DFT results

Q: What does DFT-LDA give for O-deficient, In-doped monoclinic ZrO2 (P21/c), 6.25% of cation sites holding In and 1.56% of O sites empty for charge neutrality (stress-free, one quasi-random Zr30In2O63 cell)?
A: The mean static k value at fixed strain is 19.1, the lowest principal static κ at fixed strain is 15.8, the second-largest principal static permittivity at constant strain is 20.0 and the maximum principal value of the clamped static dielectric tensor (constant strain) is 21.6.

Task: estimate the DFT-LDA result for polar orthorhombic (Pca21) ZrO2 with Lu on 6.25% of the cation sites and compensating vacancies on 1.56% of the O sites ((111) film at 0% biaxial strain, one quasi-random Zr30Lu2O63 cell) (remark: not checked against measurements).
Answer: mean static k value at fixed strain 24.6, film k value (static, out-of-plane, fixed strain) 24.4, mean high-frequency relative permittivity 5.41, clamped static relative permittivity along a (long axis) 20.9, static relative permittivity εr along the b axis at constant strain 26.1 and κ along the polar axis c (static, fixed strain) 26.8

Task: estimate the HSE06 hybrid DFT result for La,Ga-codoped m-ZrO2 (P21/c), 3.12% La and 3.12% Ga per cation site, compensating V_O on 1.56% of O sites (stress-free, one quasi-random Zr30LaGaO63 cell).
Answer: mean static k value at fixed strain 20.0, lowest principal static κ at fixed strain 17.3, second-largest principal static permittivity at constant strain 20.8 and maximum principal value of the clamped static dielectric tensor (constant strain) 22.0

Task: estimate the DFT (PBEsol) result for tetragonal (P42/nmc) ZrO2 with uncompensated O vacancies on 1.56% of the O sites (stress-free, Zr32O63 cell) (remark: the same calculation in r2SCAN+rVV10 missed its lab check).
Answer: mean static k value at fixed strain 52.2, lowest principal static κ at fixed strain 19.8, second-largest principal static permittivity at constant strain 67.3 and maximum principal value of the clamped static dielectric tensor (constant strain) 69.4

Task: estimate the r2SCAN meta-GGA result for Gd-Nb co-doped m-HfO2 (P21/c), 12.5 cat% Gd and 12.5 cat% Nb (stress-free, one quasi-random Hf24Gd4Nb4O64 cell).
Answer: mean static k value at fixed strain 20.0, lowest principal static κ at fixed strain 16.0, second-largest principal static permittivity at constant strain 20.8 and maximum principal value of the clamped static dielectric tensor (constant strain) 23.1

Q: What does DFT (PBEsol) give for the tetragonal (P42/nmc) phase of ZrO2 doped with Bi on 12.5% of cation sites, with 3.12% of the O sites vacant for charge compensation (stress-free, one quasi-random Zr28Bi4O62 cell) (remark: the same calculation in r2SCAN+rVV10 missed its lab check; the tetragonal cell is distorted, and is tetragonal only on average)?
A: The mean static k value at fixed strain is 44.6, the lowest principal static κ at fixed strain is 26.3, the second-largest principal static permittivity at constant strain is 44.2 and the maximum principal value of the clamped static dielectric tensor (constant strain) is 63.4.

Task: estimate the r2SCAN meta-GGA result for the tetragonal (P42/nmc) phase of ZrO2 doped with Nd on 6.25% of cation sites, with 1.56% of the O sites vacant for charge compensation (clamped to the polar phase's (001) plane at +2% biaxial strain, in its own lowest orientation, one quasi-random Zr30Nd2O63 cell) (remark: the same calculation in r2SCAN+rVV10 missed its lab check; the tetragonal cell is distorted, and is tetragonal only on average).
Answer: mean static k value at fixed strain 32.0, clamped static out-of-plane κ for a fourfold axis lying in the film plane 36.8, lowest principal static κ at fixed strain 19.5, second-largest principal static permittivity at constant strain 33.3 and maximum principal value of the clamped static dielectric tensor (constant strain) 43.3

Task: estimate the r2SCAN meta-GGA result for monoclinic (P21/c) HfO2 with In on 6.25% of the cation sites and compensating vacancies on 1.56% of the O sites (clamped to the polar phase's (111) plane at 0% biaxial strain, in its own lowest orientation, one quasi-random Hf30In2O63 cell) (remark: not checked against measurements).
Answer: mean static k value at fixed strain 25.0, clamped static ε⊥, with the long axis at approx. 55° and the twofold axis at approx. 55° to the film normal and the normal within its acute angle 20.9, mean high-frequency relative permittivity 4.50, lowest principal static κ at fixed strain 15.4, second-largest principal static permittivity at constant strain 22.7 and maximum principal value of the clamped static dielectric tensor (constant strain) 36.8

Q: What does r2SCAN meta-GGA give for the tetragonal (P42/nmc) phase of Hf0.5Zr0.5O2 doped with Ca on 6.25% of cation sites, with 3.12% of the O sites vacant for charge compensation (clamped to the polar phase's (111) plane at -2% biaxial strain, in its own lowest orientation, one quasi-random Hf15Zr15Ca2O62 cell) (remark: the same calculation in r2SCAN+rVV10 missed its lab check; the tetragonal cell is distorted, and is tetragonal only on average)?
A: The mean static k value at fixed strain is 24.4, the clamped out-of-plane static dielectric constant, with the fourfold axis tilted about 55° from the normal is 27.3, the lowest principal static κ at fixed strain is 22.0, the second-largest principal static permittivity at constant strain is 23.6 and the maximum principal value of the clamped static dielectric tensor (constant strain) is 27.5.

Q: What does DFT-LDA give for perovskite CaTiO3 with 1 Y for Ca and 1 Al for Ti in 8 formula units (one quasi-random cell, stress-free, space group P1, pseudocubic axes a ≤ b ≤ c, single domain at 0 K and fixed strain) (remark: the same calculation in r2SCAN+rVV10 missed its lab check; the cell is polar, so this may be a frozen ferroelectric's response; r2SCAN+rVV10 overestimates undoped CaTiO3's permittivity)?
A: The Tr(ε_static)/3 is 95.8, the static dielectric constant along a is 94.3, the static permittivity in the b direction is 109 and the static permittivity εc is 84.0.

Q: What does DFT-LDA give for Hf0.5Zr0.5O2:Ce (Pca2₁, Ce on 6.25% of cation sites) (stress-free, one quasi-random Hf15Zr15Ce2O64 cell)?
A: The mean static k value at fixed strain is 24.0, the clamped static relative permittivity along a (long axis) is 21.1, the static relative permittivity εr along the b axis at constant strain is 26.1 and the κ along the polar axis c (static, fixed strain) is 24.9.

Task: estimate the DFT-LDA result for O-deficient, Mg-doped monoclinic HfO2 (P21/c), 9.38% of cation sites holding Mg and 4.69% of O sites empty for charge neutrality (stress-free, one quasi-random Hf29Mg3O61 cell).
Answer: mean static k value at fixed strain 16.3, lowest principal static κ at fixed strain 14.2, second-largest principal static permittivity at constant strain 16.9 and maximum principal value of the clamped static dielectric tensor (constant strain) 17.7

Q: What does r2SCAN+rVV10 give for O-deficient, Ba-doped monoclinic HfO2 (P21/c), 3.12% of cation sites holding Ba and 1.56% of O sites empty for charge neutrality (clamped to the polar phase's (001) plane at +3% biaxial strain, in its own lowest orientation, one quasi-random Hf31BaO63 cell) (remark: not checked against measurements)?
A: The mean static k value at fixed strain is 18.1, the strain-clamped static permittivity along the film normal, with both the long axis and the twofold axis in the plane of the film is 19.5, the mean high-frequency relative permittivity is 4.54, the lowest principal static κ at fixed strain is 15.4, the second-largest principal static permittivity at constant strain is 19.0 and the maximum principal value of the clamped static dielectric tensor (constant strain) is 19.8.

Task: estimate the DFT (PBEsol) result for Ta/N co-doped SrHfO3 perovskite (1 Ta replacing Hf and 1 N replacing O per 8 f.u.) (lowest arrangement found, stress-free, space group P1, pseudocubic axes a ≤ b ≤ c, single domain at 0 K and fixed strain) (remark: the same calculation in r2SCAN+rVV10 missed its lab check; the cell is polar, so this may be a frozen ferroelectric's response).
Answer: Tr(ε_static)/3 33.6, static dielectric constant along a 34.8, static permittivity in the b direction 32.9 and static permittivity εc 33.1

Task: estimate the DFT (PBEsol) result for anatase-type TiO2 doped with 1 Ti-site Be and 2 O-site F per 16 formula units (lowest arrangement found, stress-free, space group P1, the ideal anatase cell's axes a ≤ b, single domain at 0 K and fixed strain) (remark: the same calculation in r2SCAN+rVV10 missed its lab check; the cell is polar, so this may be a frozen ferroelectric's response).
Answer: Tr(ε_static)/3 46.8, static dielectric constant along a 53.6, static permittivity in the b direction 60.8 and static permittivity εc 26.1

Task: estimate the DFT (PBEsol) result for tetragonal (P42/nmc) HfO2 with Yb on 12.5% of the cation sites and compensating vacancies on 3.12% of the O sites (stress-free, one quasi-random Hf28Yb4O62 cell) (remark: the same calculation in r2SCAN+rVV10 missed its lab check; the tetragonal cell is distorted, and is tetragonal only on average; the cell is held, and may deform if free; nearer to cubic than to tetragonal).
Answer: mean static k value at fixed strain 28.6, lowest principal static κ at fixed strain 25.8, second-largest principal static permittivity at constant strain 29.0 and maximum principal value of the clamped static dielectric tensor (constant strain) 31.0

Task: estimate the DFT-LDA result for SrTiO3 perovskite with 2 Y on Sr sites and 1 strontium vacancy per 4 f.u. (lowest arrangement found, stress-free, space group Pm, pseudocubic axes a ≤ b ≤ c, single domain at 0 K and fixed strain) (remark: the same calculation in r2SCAN+rVV10 missed its lab check; the cell is polar, so this may be a frozen ferroelectric's response; omits the quantum motion that keeps real SrTiO3 non-polar).
Answer: Tr(ε_static)/3 50.4, static dielectric constant along a 49.3, static permittivity in the b direction 34.7 and static permittivity εc 67.3

Task: estimate the DFT (PBEsol) result for BaZrO3 perovskite ((111) film at 0% biaxial strain, space group P-1, pseudocubic axes a ≤ b ≤ c, single domain at 0 K and fixed strain) (remark: not checked against measurements; its symmetry isn't settled).
Answer: Tr(ε_static)/3 55.7, out-of-plane static dielectric constant 53.8, static dielectric constant along a 57.0, static permittivity in the b direction 57.4 and static permittivity εc 52.7

Task: estimate the DFT (PBEsol) result for tetragonal (P42/nmc) HfO2 with Y on 6.25% of the cation sites, compensating vacancies on 1.56% of the O sites and uncompensated vacancies on 3.12% of the O sites (stress-free, one quasi-random Hf30Y2O61 cell) (remark: the same calculation in r2SCAN+rVV10 missed its lab check; the cell is held, and may deform if free; functionals disagree widely).
Answer: mean static k value at fixed strain 45.3, lowest principal static κ at fixed strain 22.7, second-largest principal static permittivity at constant strain 44.8 and maximum principal value of the clamped static dielectric tensor (constant strain) 68.3

Q: What does DFT-LDA give for anatase TiO2 with 2 In for Ti and 2 Ta for Ti in 8 formula units (lowest arrangement found, stress-free, space group P-1, the ideal anatase cell's axes a ≤ b, single domain at 0 K and fixed strain) (remark: the same calculation in r2SCAN+rVV10 missed its lab check)?
A: The Tr(ε_static)/3 is 39.4, the static dielectric constant along a is 58.2, the static permittivity in the b direction is 43.2 and the static permittivity εc is 16.7.

Q: What does DFT (PBEsol) give for m-phase ZrO2 (P21/c) with a tin content of 18.8% of all cations (stress-free, one quasi-random Zr26Sn6O64 cell)?
A: The mean static k value at fixed strain is 20.7, the lowest principal static κ at fixed strain is 16.6, the second-largest principal static permittivity at constant strain is 21.0 and the maximum principal value of the clamped static dielectric tensor (constant strain) is 24.5.

Task: estimate the DFT (PBEsol) result for HfO2:Ti (Pca2₁, Ti on 6.25% of cation sites) ((111) film at +1% biaxial strain, one quasi-random Hf30Ti2O64 cell) (remark: not checked against measurements).
Answer: mean static k value at fixed strain 26.1, film k value (static, out-of-plane, fixed strain) 24.5, mean high-frequency relative permittivity 5.28, clamped static relative permittivity along a (long axis) 22.5, static relative permittivity εr along the b axis at constant strain 28.9 and κ along the polar axis c (static, fixed strain) 26.8

Q: What does r2SCAN+rVV10 give for m-phase Hf0.5Zr0.5O2 (P21/c) with a titanium content of 6.25% of all cations (clamped to the polar phase's (111) plane at -1% biaxial strain, in its own lowest orientation, one quasi-random Hf15Zr15Ti2O64 cell) (remark: not checked against measurements; the monoclinic phase is strongly distorted)?
A: The mean static k value at fixed strain is 23.6, the clamped static ε⊥, with the long axis at approx. 55° and the twofold axis at approx. 55° to the film normal and the normal within its acute angle is 21.3, the mean high-frequency relative permittivity is 4.81, the lowest principal static κ at fixed strain is 16.4, the second-largest principal static permittivity at constant strain is 23.3 and the maximum principal value of the clamped static dielectric tensor (constant strain) is 31.1.

Task: estimate the r2SCAN+rVV10 result for monoclinic (P21/c) ZrO2 with Al on 6.25% of the cation sites and Ta on 6.25% of the cation sites (clamped to the polar phase's (001) plane at -2% biaxial strain, in its own lowest orientation, one quasi-random Zr28Al2Ta2O64 cell) (remark: not checked against measurements).
Answer: mean static k value at fixed strain 19.4, clamped out-of-plane static dielectric constant with the long axis normal to the film and the 2-fold axis in-plane 16.3, mean high-frequency relative permittivity 4.89, lowest principal static κ at fixed strain 16.1, second-largest principal static permittivity at constant strain 20.8 and maximum principal value of the clamped static dielectric tensor (constant strain) 21.2

Q: What does r2SCAN meta-GGA give for Al-Ta co-doped m-HfO2 (P21/c), 6.25 cat% Al and 6.25 cat% Ta (clamped to the polar phase's (001) plane at 0% biaxial strain, in its own lowest orientation, one quasi-random Hf28Al2Ta2O64 cell) (remark: not checked against measurements)?
A: The mean static k value at fixed strain is 18.7, the clamped out-of-plane static dielectric constant with the long axis normal to the film and the 2-fold axis in-plane is 15.6, the mean high-frequency relative permittivity is 4.58, the lowest principal static κ at fixed strain is 15.4, the second-largest principal static permittivity at constant strain is 20.0 and the maximum principal value of the clamped static dielectric tensor (constant strain) is 20.6.

Task: estimate the r2SCAN meta-GGA result for Hf0.5Zr0.5O2:Sn (Pca2₁, Sn on 6.25% of cation sites) ((111) film at 0% biaxial strain, one quasi-random Hf15Zr15Sn2O64 cell) (remark: not checked against measurements).
Answer: mean static k value at fixed strain 23.7, film k value (static, out-of-plane, fixed strain) 23.1, mean high-frequency relative permittivity 4.85, clamped static relative permittivity along a (long axis) 20.0, static relative permittivity εr along the b axis at constant strain 25.4 and κ along the polar axis c (static, fixed strain) 25.6

Q: What does HSE06 hybrid DFT give for Al-doped monoclinic Hf0.5Zr0.5O2 (P21/c) with 6.25% of cation sites doped, charge-compensating O vacancies on 1.56% of O sites and uncompensated O vacancies on a further 3.12% (stress-free, one quasi-random Hf15Zr15Al2O61 cell) (remark: not checked against measurements)?
A: The mean static k value at fixed strain is 17.7, the mean high-frequency relative permittivity is 4.63, the lowest principal static κ at fixed strain is 15.1, the second-largest principal static permittivity at constant strain is 18.1 and the maximum principal value of the clamped static dielectric tensor (constant strain) is 20.0.

Q: What does DFT-LDA give for polar orthorhombic (Pca21) HfO2 with In on 12.5% of the cation sites and Nb on 12.5% of the cation sites (stress-free, one quasi-random Hf24In4Nb4O64 cell)?
A: The mean static k value at fixed strain is 23.0, the clamped static relative permittivity along a (long axis) is 20.8, the static relative permittivity εr along the b axis at constant strain is 25.2 and the κ along the polar axis c (static, fixed strain) is 23.0.

Task: estimate the r2SCAN+rVV10 result for monoclinic (P21/c) HfO2 with V on 12.5% of the cation sites and compensating vacancies on 3.12% of the cation sites (stress-free, one quasi-random Hf27V4O64 cell).
Answer: mean static k value at fixed strain 19.5, lowest principal static κ at fixed strain 16.1, second-largest principal static permittivity at constant strain 20.4 and maximum principal value of the clamped static dielectric tensor (constant strain) 22.0

Task: estimate the r2SCAN+rVV10 with PBEsol's Born charges and ε∞ result for SrSnO3 perovskite ((001) film at +2% biaxial strain, space group Pnma, pseudocubic axes a ≤ b, single domain at 0 K and fixed strain) (remark: not checked against measurements).
Answer: Tr(ε_static)/3 17.5, out-of-plane static dielectric constant 15.5, static dielectric constant along a 18.4, static permittivity in the b direction 18.4 and static permittivity εc 15.5

Task: estimate the DFT (PBEsol) result for P21/c monoclinic Hf0.5Zr0.5O2 with cation-site Ta (3.12%) and anion-site N (1.56%) (stress-free, one quasi-random Zr16Hf15TaO63N cell).
Answer: mean static k value at fixed strain 19.6, lowest principal static κ at fixed strain 16.3, second-largest principal static permittivity at constant strain 20.2 and maximum principal value of the clamped static dielectric tensor (constant strain) 22.4

Task: estimate the r2SCAN+rVV10 with PBEsol's Born charges and ε∞ result for rutile TiO2 ((101) film strained 50% of the way to the lattice of WO2, space group P1, the ideal rutile cell's axes, single domain at 0 K and fixed strain) (remark: this method missed its lab check; its symmetry isn't settled; undoped rutile TiO2 comes out much too soft).
Answer: Tr(ε_static)/3 220, out-of-plane static dielectric constant 214, static dielectric constant along a 150, static permittivity in the b direction 177 and static permittivity εc 333